At the r2SCAN+rVV10 level, tetragonal LiOH (space group P4mm, no. 99) shows a ΔH_f of -1.57 eV atom⁻¹. In experiments on LiOH (tetragonal, P4/nmm), the formation enthalpy is -484.9 kJ/mol (298 K).